DFT results

| formula | space group | case | theory | remark | principal component of A(¹⁷O) with the smallest absolute value [MHz] | intermediate-magnitude principal value of the ¹⁷O hyperfine tensor [MHz] | ¹⁷O HFC principal value Aii (greatest in magnitude) [MHz] | core contribution to the ¹⁷O Fermi contact term [MHz] |
|---|---|---|---|---|---|---|---|---|
| α-quartz silicon(IV) oxide | P3221, #154 | Fe atom occupying a Si lattice site, charge -2, spin 2, about C2 symmetry, nucleus: O with 2 Si at 1.59 to 1.63 Å, 4.44 Å from the atom with the most spin, mean of 2 alike | HSE | - | -0.59 | -0.61 | -1.06 | 0.02 |
| monoclinic hafnium(IV) oxide | - | Co atom occupying a Hf lattice site, charge +1, spin 1, about C1 symmetry, nucleus: O with 3 Hf at 2.04 to 2.17 Å, 4.01 Å from the atom with the most spin | HSE | a lower, rearranged state exists; the ground state is unsure | -0.46 | -0.63 | -10.9 | 2.76 |